Formula  Symmetry  Method  Near-Fermi-level density of states (DOS, window half-width ≈ 0.2 eV) [states/eV per atom]  ⟨vF⟩ [10⁵ m/s]
cubic Li3Ag  Fm-3m, #225  PBE+D3(BJ)  0.369  7.457